First-principles data

crystal; case; functional; remark; result
gaseous HfCl3(OiPr)⁺; doublet, cation of: trichloro(isopropoxo)hafnium; ωB97X-D3(BJ); -; "center–ligand internuclear distance R(Hf–Cl) 2.289 Å; r(Hf-O) 2.067 Å; minimum Cl-Hf-Cl angle 113 °; maximum Cl-Hf-Cl angle 114 °; smallest Cl–Hf–O bond angle 101 °; largest Cl–Hf–O bond angle 109 °"
the transition state of the gas-phase reaction HfCl4 + cyclo[CH2SiH2CH2SiH2] → Hf(CH2SiH2CH2SiH2Cl)Cl3; "singlet path; second reactant: a molecular model of a carbosilane ring of two Si; surface modeled: a low-k organosilicate"; ωB97X-D3(BJ); another of the model's groups binds in the highest saddle, which may lie too low; "Hf···Cl separation in the bond undergoing cleavage 2.58 Å; MBO(Hf–Cl) for the breaking bond 0.52; Si···C separation in the bond undergoing cleavage 2.19 Å; MBO(Si–C) for the breaking bond 0.59; bond-forming Hf···C distance 2.37 Å; Mayer bond order of the forming Hf-C bond 0.54"
reactant complex of the gas-phase reaction HfCp2Cl2 + Si(OH)2(OSiH3)2 → Hf(OSi(OH)(OSiH3)2)Cp2Cl + HCl; "singlet; second reactant: a molecular model of a geminal silanol; surface modeled: silica"; ωB97X-D3(BJ); -; "length of the Hf–Cl bond that is cleaved in the reaction 2.45 Å; MBO(Hf–Cl) for the bond broken during the reaction 0.88; length of the H–O bond that is cleaved in the reaction 0.97 Å; MBO(H–O) for the bond broken during the reaction 0.88; Hf–O distance (bond formed in the reaction) 4.27 Å; MBO(Hf–O) for the bond formed during the reaction 0.00"
the transition state of the gas-phase reaction HfCp2Cl2 + cyclo[CH2SiH2CH2SiH2] → Hf(CH2SiH2CH2SiH2Cl)Cp2Cl; "singlet path; second reactant: a molecular model of a carbosilane ring of two Si; surface modeled: a low-k organosilicate"; ωB97X-D3(BJ); another of the model's groups binds in the highest saddle, which may lie too low; "Hf···Cl separation in the bond undergoing cleavage 2.79 Å; MBO(Hf–Cl) for the breaking bond 0.46; Si···C separation in the bond undergoing cleavage 2.26 Å; MBO(Si–C) for the breaking bond 0.52; bond-forming Hf···C distance 2.44 Å; Mayer bond order of the forming Hf-C bond 0.62"
gaseous HfCl(OMe)2⁻; singlet, anion of: chlorodimethoxohafnium; ωB97X-D3(BJ); -; "r(Hf-Cl) 2.436 Å; center–ligand internuclear distance R(Hf–O) 1.936 Å; smallest Cl–Hf–O bond angle 119 °; largest Cl–Hf–O bond angle 120 °; bond angle ∠(O–Hf–O) 121 °"
the reactant complex of the gas-phase reaction HfCl4 + SiH(OSiH3)3 → HfHCl3 + SiCl(OSiH3)3; "singlet; second reactant: a molecular model of a hydride; surface modeled: silica"; ωB97X-D3(BJ); -; "length of the Hf–Cl bond that is cleaved in the reaction 2.36 Å; MBO(Hf–Cl) for the bond broken during the reaction 1.04; length of the Si–H bond that is cleaved in the reaction 1.46 Å; MBO(Si–H) for the bond broken during the reaction 0.96; Hf–H distance (bond formed in the reaction) 3.15 Å; MBO(Hf–H) for the bond formed during the reaction 0.03"
gaseous HfCl3(OH); -; PBE0-D3(BJ); -; "Hf-Cl bond distance, center to ligand 2.321 Å; Hf-O bond distance, center to ligand 1.870 Å; IAO net atomic charge on the central hafnium atom 1.35 e; q(Hf) of the central atom from Bader analysis 2.52 e"
bimolecular gas-phase exchange HfCl₄ + BH₃ → HfHCl₃ + BH₂Cl; -; ωB97X-D3(BJ); -; "r(Hf–Cl) of the reacting bond in the first reactant 2.31 Å; Mayer bond order of the first reactant's reacting hafnium–chlorine bond 1.17; Hirshfeld stockholder charge of the first reactant's hafnium atom 0.66 e; length of the boron–hydrogen bond that reacts in the second reactant 1.20 Å; Mayer bond order in reactant 2 of the B–H bond involved in the reaction 0.98; q_Hirshfeld(B) in reactant 2 0.18 e"